First-principles data

bare (110) face of Mo, one impact of a neutral 25 eV F atom, normally incident, aimed 0.87 Å from a top-layer Mo atom and 0.84 Å from one 2.1 Å deep, substrate temperature 0 K, depths relative to the highest substrate atom, negative above it / r2SCAN molecular dynamics (remark: one trajectory, not a mean) / slab kinetic energy at 98.2 fs 4.53 eV / slab kinetic energy at 308 fs 4.88 eV
substitutional nitrogen impurity (N_O) in low-density (5.24 g cm⁻³) amorphous InGaZnO4, 3-fold O site, pre-defect distances 1.84/1.84 Å to Ga and 2.04 Å to Zn / HISS (remark: a learned potential made the glass; not checked against measurements, and a related check on crystals missed; one site in one model) / O-vacancy filling reaction energy vs. ½N2 (q_empty = 0, q_filled = -1, EF at CBM, favorable below zero) -0.02 eV / O-vacancy filling reaction energy vs. ½N2 (q_empty = +2, q_filled = -1, EF at CBM, favorable below zero) -1.49 eV
methylated amorphous SiO2 (a model of SiOCH), with 2.8 Si-CH3 and 1.4 OH per nm², (tert-butyl)(dimethylamino)dimethylsilane adsorbed, 1.45 nm² cell / transition-state theory on optB88-vdW//r2SCAN+rVV10 (remark: not checked against measurements; one patch of a glass that a learned potential made; the slab may have a lower form) / Arrhenius activation energy Ea,des for desorption of the intact molecule, T = 250 °C 0.96 eV / log10 of the rate constant for non-dissociative desorption in s⁻¹ at 150 °C 7.7 / log10 of the rate constant for non-dissociative desorption in s⁻¹ at 250 °C 9.9 / log10 of the rate constant for non-dissociative desorption in s⁻¹ at 350 °C 11.3 / log10 of the rate constant for non-dissociative desorption in s⁻¹ at 450 °C 12.4
first intermediate in the aqueous cleavage of the Si-N bond of Si(NH2)2(OH)-N(SiH3)2 (a cluster model of silicon nitride) by HF with H3O⁺, 3 further explicit waters, etchant at 1 mol/L, its parts already together, associative path; at this point: adduct / ωB97M-V/SMD//B3LYP-D4 / Wiberg bond index of the Si–N bond to the leaving group 0.67 / IAO partial charge of the central Si 1.80 e / IAO charge on the leaving N -1.34 e / Wiberg bond index (WBI) for the new Si-F bond 0.47
suspended 5-cation-layer-thick membrane cut parallel to the (011) plane of polar orthorhombic HfO2 (Pmn2_1), indexed on a 3.4 × 5.1 × 3.8 Å cell, 1×2 cell, with 1 × (O²⁻ added on the positive face and O²⁻ taken off on the negative face) per 87 Å² cell / r2SCAN on r2SCAN+rVV10 geometries (remark: not checked against measurements; includes the effect of the field from its faces' net charge; it may have no barrier to the lower form; only metastable) / surface excess energy per unit area relative to the parent crystal, averaged over both sides 1.323 J m⁻² / ΔE_tot w.r.t. the bulk P21/c phase 483.8 meV per cation
H-covered Si(001)-2×1, strained by −1.5% in its plane, reaction PH3(g) + H* → PH2* + H2(g) (exchange with a surface group; the two bonds swap partners) at a surface Si atom, 2.29 nm² cell / r2SCAN+rVV10 (remark: not checked against measurements) / Ea (relative to the adsorbed state) 2.10 eV / relative energy of the transition state (zero = separated reactants) 1.92 eV / reverse activation energy from the adsorbed products 2.22 eV / overall reaction barrier, maximum energy rise from any state to a subsequent state, including product desorption 2.10 eV
bare W(110) slab, reaction HfCpCl3 → C5H4Cl3Hf* + H* (by C-H scission; HfCpCl3 = trichloro(cyclopentadienyl)hafnium) at a full inhibitor layer of acetic acid (bound by AcOH → C2H3O2* + ½ H2; 7.4 per nm²), at a gas pressure of 10 Pa, in a 1.48 nm² simulation cell / transition-state theory on r2SCAN+rVV10 (remark: not checked against measurements; from a constrained structure, not a true saddle; the inhibitors move aside, over an unknown barrier; with estimated vibrations) / log10(ν / s⁻¹) of the reaction out of the adsorbed state at 250 °C 12.2 / log10 of the rate constant from the adsorbed state in s⁻¹ at 250 °C -38.5
a-Al2O3 (7.2 F/nm²), Cl atom (bonded to Ta; Cl-Ta 2.33 Å) of intact adsorbed TaCl5, θ = 0.90 nm⁻² / PBEsol ΔSCF on r2SCAN+rVV10 geometries (remark: its lab check passed, but had no case like this; one small patch, and a learned potential made the glass; the surface is metastable, as it has a lower form; a bond of the surface opens) / Cl 2p3/2 core-electron binding energy (CEBE) from the adsorbate-free substrate's vacuum level on a scale anchored to one measured line 204.75 eV
gas-phase dissociation SnCl4(PH3)⁺ (in loosely held pieces) → SnCl4 + PH3⁺ / ωB97M-V//ωB97X-D3(BJ) (remark: not checked against measurements; DFT may falsely share the charge between the ion's pieces) / ΔE_diss(0 K) 0.68 eV
Ru(0001), with a quarter layer of O in hcp hollows (2×2), O atom (bonded to H and C, and to Ru of the surface; donating an H bond to O) of intact adsorbed iPrOH, coverage 0.99 per nm² / r2SCAN on r2SCAN+rVV10 geometries / O Bader charge (ground state) -1.20 e / Bader charge on O in the core-hole state, including the charge of the hole -0.80 e / Bader electrons gained by the adsorbate upon core-hole creation (overestimates the charge transfer) 0.29
reaction Cu(dmap)* + O* → Cu(CH3N(CH3)CH2C(CH3)O)* + OH* on Cu(111), dmap: 1-dimethylamino-2-propoxide / harmonic transition-state theory on optB88-vdW//rev-vdW-DF2 (remark: the same calculation in rev-vdW-DF2 missed its lab check on barriers) / log10(kf/s⁻¹) at 200 °C, per site at unit coverages 3.9 / log10(kf/s⁻¹) at 300 °C, per site at unit coverages 5.5 / log10(kf/s⁻¹) at 400 °C, per site at unit coverages 6.7 / log₁₀(k_−1/s⁻¹), reverse step, per site with θ = 1 for each reacting adsorbate, T = 300 °C 1.5